Task: estimate the optB86b-vdW result for In_{Ge} in L12 Ni3Ge [Pm-3m] (1 in 8) (remark: doubtful: it includes the strain energy of another functional's geometry).
Answer: ΔE_sub 1.06 eV

Task: estimate the PET-OMat-S (machine-learned potential) result for Sc substituting for Zr (14-fold site) in Zr3Pt5 [P4/mmm] (1 in 12).
Answer: ΔE_sub -0.15 eV

Task: estimate the DFT-LDA result for Ti substituting for In in In2S3 [R-3c] (1 in 16) (remark: doubtful: it includes the strain energy of another functional's geometry).
Answer: ΔE_sub -1.59 eV

Q: What does r2SCAN meta-GGA give for Ga_{Pb} in PbZrO3 (lead zirconate) [Imma] (1 in 8)?
A: The ΔE_sub is 1.79 eV.

Q: What does DFT (PBEsol) give for Cl_{Se} (next to 1 Cd, 2 Pb and 3 Sn) in PbCdSn2Se4 [P2/m] (1 in 16)?
A: The ΔE_sub is -0.25 eV.

Task: estimate the GAM result for Ta_{Ba} in rhombohedral barium bismuthate (1 in 8) (remark: doubtful: it includes the strain energy of another functional's geometry).
Answer: ΔE_sub -1.41 eV

Q: What does r2SCAN meta-GGA give for Si_{Al} (next to 4 P) in InAl3P3Sb [R3m] (1 in 12)?
A: The ΔE_sub is 2.17 eV.

Q: What does rSCAN give for P_{B} in AlB2-type scandium diboride [P6/mmm] (1 in 16) (remark: doubtful: it includes the strain energy of another functional's geometry)?
A: The ΔE_sub is -0.26 eV.

Task: estimate the rVV10 result for Na_{Pb} in beta-lead(II) oxide (1 in 16).
Answer: ΔE_sub 0.66 eV

Task: estimate the HSE06 hybrid DFT result for Cl_{F} in PdZnF4 [I-4] (1 in 16).
Answer: ΔE_sub 1.49 eV

Task: estimate the r2SCAN meta-GGA result for K_{Cs} in CsReF8 (cesium octafluororhenate(VII)) [P4/nmm] (1 in 4).
Answer: ΔE_sub 0.36 eV

Q: What does HSE06 hybrid DFT give for Ni_{Se} in beta-gallium selenide (1 in 16) (remark: doubtful: it includes the strain energy of another functional's geometry)?
A: The ΔE_sub is 3.17 eV.

Task: estimate the MACE-MPA-0 (machine-learned potential) result for As_{Pb} (5-fold site) in Cs3NaPb4 [P21/m] (1 in 16).
Answer: ΔE_sub 0.02 eV

Q: What does DFT-LDA give for Ge_{Bi} in Ca5Bi3 [P63/mcm] (1 in 12) (remark: doubtful: it includes the strain energy of another functional's geometry)?
A: The ΔE_sub is 0.82 eV.

Task: estimate the DFT (PBEsol) result for Ga_{Al} (13-fold site) in Co3CuAl4 [P4/mmm] (1 in 16).
Answer: ΔE_sub 0.50 eV

Q: What does r²SCAN+rVV10 give for Cu_{Rh} in Sr2Rh2Ga3 [C2/m] (1 in 8)?
A: The ΔE_sub is 1.11 eV.